Simulation summary

At the DD-PBE0 + transition-state theory with r²SCAN prefactors level, an O vacancy in amorphous In2O3 (in cells of 150 atoms) (mean over sites) (remark: a learned potential made the glass; not checked against measurements; leaves out hops that are too fast for the theory, which lowers the mean) shows a lg(k/s⁻¹) of lowest-barrier vacancy hopping at 100 °C in charge state +2 of 4.0, a lg(k/s⁻¹) of lowest-barrier vacancy hopping at 250 °C in charge state +2 of 6.6 and a lg(k/s⁻¹) of lowest-barrier vacancy hopping at 400 °C in charge state +2 of 8.0.
According to binary-encounter-Bethe (BEB) theory on G0W0 levels//ωB97X-D3(BJ), gaseous YCl2(NHMe) (name: dichloro(methylamido)yttrium) (remark: not checked against measurements) has a total electron-impact ionization cross section at 70 eV of 17.3 Å², a total electron-impact ionization cross section at 100 eV of 16.6 Å², a total electron-impact ionization cross section at 200 eV of 12.9 Å², a total electron-impact ionization cross section at 500 eV of 7.44 Å² and a total electron-impact ionization cross section at 1000 eV of 4.47 Å².
According to r²SCAN ΔSCF on r²SCAN+rVV10 geometries, a surface Si atom (bonded to O and Ge, and to F and Cl of the adsorbate; 0.5 Å above the adsorbate-free surface's top heavy atom) beside reacted ClF3 (split into Cl (on Si) and 3 × F (on Si)) on Si0.5Ge0.5(100) with all dimers as OH–Si–Ge–H, alternating in orientation along the row (coverage 0.82 per nm²) (remark: one random arrangement of the alloy; other products may be lower) has a Si 2p3/2 core ionization energy (relative to the vacuum level of the surface with no adsorbate, calibrated using one experimental peak) of 106.94 eV, a Si 2p3/2 CLS relative to the substrate component of 3.31 eV, an initial-state part of BE(Si 2p3/2) − BE(substrate Si 2p3/2) of 1.82 eV and a screening component of the substrate-referenced silicon 2p3/2 binding-energy shift of 1.49 eV.
At the rev-vdW-DF2 level, H/Rh(100) (the most weakly bound atom of an adsorbed layer of 10.4 H atoms/nm² (6 per cell), with the others left on the surface, most stable site) shows a z(H) − z(top atoms of clean surface) of 1.16 Å, a H–Rh nearest-neighbour distance of 1.76 Å, a distance between H and its nearest H neighbour in the adsorbed layer of 2.98 Å and a QTAIM charge of H of -0.12 e.
At the RPBE//rev-vdW-DF2 level, the HCOOH* → COOH* + H* step on ruthenium(10-15) carrying 1.2 preadsorbed 1,3-cyclohexadiene (chd) molecules per nm² (1.69 nm² cell, chd: 1,3-cyclohexadiene) (remark: not checked against measurements) shows a ΔrE for separately adsorbed species of -0.76 eV.
At the PBEsol on rescaled r²SCAN geometries level, a freestanding [100]-oriented nanowire, 0.81 nm in diameter, of tetragonal Al3Zr in I4/mmm (D023 structure, 12 atoms per repeat, as Al9Zr3, 300 K, current along the wire) (remark: not checked against measurements; functionals differ widely on its moments; its moments gain little, and may vanish with more k-points) shows a ballistic conductance at E − EF = -0.2 eV of 5.84 G₀, a ballistic conductance at E − EF = -0.1 eV of 5.23 G₀, a ballistic conductance at E − EF = +0.1 eV of 3.80 G₀ and a ballistic conductance at E − EF = +0.2 eV of 1.73 G₀.
According to r2SCAN, an O atom (neighbours Ga at 1.93 Å (which has 4 O), Zn at 1.98 Å (4 O), In at 2.27 Å (5 O), In at 2.31 Å (6 O); 2.77 Å from the defect) at an O vacancy (charge +2; the missing O was bonded to 2 In, 1 Ga and 1 Zn; nearest metals In at 1.9 Å, Ga at 2.0 Å, In at 2.6 Å, In at 2.9 Å and Zn at 3.2 Å) in a-InGaZnO (In:Ga:Zn = 3:1:2) (remark: such values missed their lab check; a learned potential made the glass; includes a lasting rearrangement of the glass) has a C_Q(¹⁷O) of 3.06 MHz and a quadrupole asymmetry parameter η of 0.19.
According to optB86b-vdW on r²SCAN geometries, Ir hopping between interstitial positions in hexagonal Hf in P63/mmc (remark: not checked against measurements; a lower path may be missing; activation energies built on it missed their lab check) has a 3D migration barrier of 0.22 eV.